Simulation summary

| Crystal | Space group | System | Method | Remark | Result |
|---|---|---|---|---|---|
| non-crystalline Ru54Al36C10 | - | quenched from the melt, no thermal motion | r²SCAN + Kubo-Greenwood on PBEsol geometries | this method missed its lab check on glasses; a learned potential made the glass | resistivity at 0 K 214 uOhm cm |
| amorphous In-Ga mixed oxide with a molar In-to-Ga ratio of 3:1 | - | O atom (bonded to 3 In and 1 Ga; 3.14 Å from the defect) at an O vacancy (charge +2; the missing O was bonded to 2 In and 2 Ga; nearest metals Ga at 2.0 Å, Ga at 2.1 Å, In at 2.6 Å, In at 2.7 Å and In at 3.6 Å) | DFT (r2SCAN) | such values missed their lab check; a learned potential made the glass; the sign means little, as η is near 1 | C_Q(¹⁷O) -1.47 MHz; η_Q 0.95 |
| reaction Rh(CH2CHCHCH2)(Cp)* → Rh(Cp)* + CH2CHCHCH2* on Rh(100) | - | - | rev-vdW-DF2 | this method missed its lab check; an adsorbate's ring lies on the surface, and has nearly left its metal; it probably has a faster way to split | forward activation barrier from the adsorbed reactant 0.67 eV |
| silicon | - | substitutional Ni dopant (Ni_Si), net charge -1, 1 unpaired e⁻, 1E20 defects/cc, free-carrier scattering omitted | r²SCAN + T-matrix and Boltzmann transport | this method missed its lab check on dopants that give free carriers; leaves out scattering by the defect's spin or reorientation; rough, as its electronic state depends on the k-points; sensitive to a small gap between the defect's levels | κ_L (300 K, defect mass perturbation only) 120 W/(m K); phonon thermal conductivity at 300 K with defect-induced force-constant changes but no mass difference 48.9 W/(m K) |
| a-InGaZnO4 (6.9 OH/nm²) | - | gain peak (mostly the antisymmetric C-H stretch of CH3 bonded to Al) in the infrared difference spectrum (after less before, reacting groups only, field normal to the surface, 20 cm-1 line width) of the step O-H* + O-AlMe2* → (O)2AlMe* + CH4 (earlier: AlMe3 monomer binds at O-H and loses Me as CH4), slab model with a cell area of 1.2 nm² | r²SCAN+rVV10 | such values missed their lab check in r2SCAN+rVV10; one small patch, and a learned potential made the glass; noisy force constants; the product may have lower forms | wave number (harmonic) 3094 cm-1 |
| Al | Fm-3m | I trapped at a vacancy, I next to 12 Al | r²SCAN+rVV10 on rescaled r²SCAN geometries | not checked against measurements; the small cell strains the interstitial, raising its energy | E_b of interstitial I to the vacancy (no ZPE, E_b > 0 for attraction) 4.14 eV; zero-point-corrected vacancy binding energy E_bind of interstitial I (ZPE from r2SCAN, positive when binding is favorable) 4.14 eV |
| amorphous InGaZnO_x (In/Ga/Zn molar ratio 4/2/3) | - | O atom (bonded to 2 In and 1 Zn; 3.05 Å from the defect) at an O vacancy (charge +2; the missing O was bonded to 4 In; nearest metals In at 2.3 Å, In at 2.5 Å, In at 2.6 Å, Zn at 3.2 Å and In at 3.4 Å) | DFT (r2SCAN) | such values missed their lab check; a learned potential made the glass | C_Q(¹⁷O) -4.26 MHz; η_Q 0.70 |
| CoSi2 | Fm-3m | added Rh atom, having taken the site of one Co, which it pushed off | DFT (r2SCAN) | not checked against measurements | ΔE_f relative to the most stable Rh site (Co-rich limit set by E_f = 0 for a native defect) 0.03 eV; ΔE_f relative to the most stable Rh site (Si-rich limit set by E_f = 0 for a native defect) 0.96 eV; ΔE_f relative to the most stable Rh site (midpoint chemical potentials) 0.50 eV |